α-gallium(III) oxide [R-3c, No. 167], tungsten at the gallium position, 1 of 16 replaced; DD-RSH-CAM; computed largest E_g near the Fermi energy 3.776 eV; computed occupied-unoccupied gap 2.088 eV; total magnetic moment per cell 3 μB; maximum atom-resolved spin moment 1.726 μB; vs measured: undoped Ga2O3 (α, corundum, R-3c): band gap = 5.1 eV
ZnLaSi [P-6m2, No. 187], (11-20) slab, film 4.2 angstroms in thickness; HSE06; E_vac − E_F 3.25 eV
In3Al2P3As2 [Imm2], (100) surface, 6.1 Å film; HSE06; ionization energy 5.50 eV
W2Sn2TeS7 [P1]; rVV10; isotropic aggregate V_P 2.928 km s⁻¹; isotropic aggregate V_S 1.511 km s⁻¹; Debye temperature (elastic) 176.4 K
NaLiTe [Pnma], (010) surface, 6.8 Å film; HSE06; computed energy band gap 2.80 eV
Ga3PtY3 [P-1, No. 2], zinc at the gallium position (next to 1 Ga and 3 Pt), 1 of 12 replaced; PBEsol; ΔE_sub 0.65 eV
Sn3Zn5Sr2 [Cmm2, No. 35], barium at the strontium position (next to 4 Sn and 12 Zn), 1 of 6 replaced; PBEsol; ΔE_sub -0.07 eV
Sn4AuPd2 [R-3m, No. 166], (10-11) slab, film 7.5 angstroms in thickness; r2SCAN; nearest-neighbor distance averaged over all atoms 2.701 Å; film thickness (nucleus to nucleus) 5.598 Å; shortest interatomic distance 2.644 Å
Ir4Ti4Zr5 [I4/m, No. 87], (110) slab, film 7.5 angstroms in thickness; PBEsol; D(E) averaged from about 0.2 eV below to about 0.2 eV above E_F 1.346 states/eV per atom
HPbOI, sheet; PBEsol; CBM depth below vacuum 3.13 eV
oP10-iron tetraboride, (010) slab, film 5.3 angstroms in thickness; PBEsol; D(E) averaged from about 0.2 eV below to about 0.2 eV above E_F 0.443 states/eV per atom; spin polarisation of the electronic states near the Fermi level -27.59 %; maximum atom-resolved spin moment 0.506 μB
W4SeS7 [Cm]; rev-vdW-DF2; hole effective mass m_h* harmonically averaged over directions 0.721 m0; WSe2–WS2 mixing energy (P63/mmc endmembers as reference) 2.168 meV/atom
Sc2NS [P63/mmc, No. 194], (11-20) slab, film 5.0 angstroms in thickness; PET-MAD-S 1.6 (machine-learned potential); E_surf 1.77 J/m²
PtRuP, (110)-cut slab, ≈8 Å thick, Pt → Ni substitution at the outermost Pt sites; v2-sregTM; E_vac − E_F 4.70 eV
V2MoS6 [C2/m], sheet, 2 layers; HSE12s; computed energy band gap 0.00 eV
Sr2MgPd4Sb3 [P-4m2], Bi substituting for Sb (5-fold site), 6.67% Bi; r2SCAN; D(E) averaged from about 0.4 eV below to about 0.4 eV above E_F 0.410 states/eV per atom
Al4CuAg [P3m1, No. 156], (11-20) slab, film 7.1 angstroms in thickness; PBEsol; E_surf 1.18 J/m²
As9Se2S4 [P-1, No. 2]; r²SCAN+D3(BJ) (remark: doubtful: the cells may differ in a second way, such as a distortion that only some of them made, so their differences needn't come from the stated change); cell volume per atom 21.1 A^3/atom
Sn5Cu6Au [Pm, No. 6], indium at the tin position (site 4 of 5), 1 of 10 replaced; r²SCAN+SOC (remark: doubtful: it includes the strain energy of another functional's geometry); ΔE_sub -0.05 eV
Mg3Ag2Al7 [R-3m], Si substituting for Al (7-fold site), 1 in 28; HSEsol (remark: doubtful); D(E) averaged from about 0.4 eV below to about 0.4 eV above E_F 0.274 states/eV per atom
BaW2O6 [C2/m], K substituting for Ba, 1 in 4; r²SCAN+rVV10+SOC (remark: doubtful: it includes the strain energy of another functional's geometry); ΔE_sub 3.34 eV
PdIrLa2 [Fm-3m, No. 225], (110) slab, film 7.6 angstroms in thickness; r2SCAN; nearest-neighbor distance averaged over all atoms 3.025 Å; film thickness (nucleus to nucleus) 5.146 Å; shortest interatomic distance 2.879 Å
Zn4PdPt2 [I4/mmm, No. 139], cadmium at the zinc position, 1 of 16 replaced; r2SCAN; D(E) averaged from about 0.4 eV below to about 0.4 eV above E_F 0.267 states/eV per atom
Li8Te3SeO16 [P2, No. 3]; PBEsol; average distance between Te and its 6 nearest neighbours 1.960 Å; average distance between Se and its 6 nearest neighbours 1.851 Å
CoHfSi [Pnma, No. 62], neutral silicon-on-hafnium antisite, 24-atom host supercell; r²SCAN+rVV10; D(E) averaged from about 0.4 eV below to about 0.4 eV above E_F 0.627 states/eV per atom
Ni2PdSi2 [P4/mbm, No. 127]; r2SCAN; D(E) averaged from about 0.4 eV below to about 0.4 eV above E_F 0.164 states/eV per atom
ThSe2Cl2 [C2/m, No. 12], isolated sheet, 1-layer; HSE12; computed lowest direct bandgap 3.304 eV
hcp nickel [P63/mmc, No. 194], (10-11) slab, film 9.4 angstroms in thickness; vdW-DF2; computed energy band gap 0.00 eV; vs measured: bulk Ni (phase not stated): band gap = 0 eV (a metal, no gap)
CsBC4N4 [I41/a, No. 88], neutral cesium-site vacancy, 40-atom cell, chemical potentials of the pure elements; r²SCAN+D4; energy of formation 7.90 eV
GaIn2N3 [P-3m1, No. 164], (10-10) slab, film 11.1 angstroms in thickness; r2SCAN; E_vac − E_F 5.18 eV
ZrY5N6 [C2/m, No. 12], carbon at the nitrogen position (site 1 of 2), 1 of 18 replaced; r²SCAN+D3(BJ); ΔE_sub 2.86 eV
Al16Pt7Ti6 [Fm-3m, No. 225], silver at the platinum position (site 1 of 2), 1 of 7 replaced; r2SCAN; length of lattice vector a 12.19 Å; avg. dopant–NN distance (8 neighbors) 2.577 Å; ΔV_atom/V_atom 0.775 %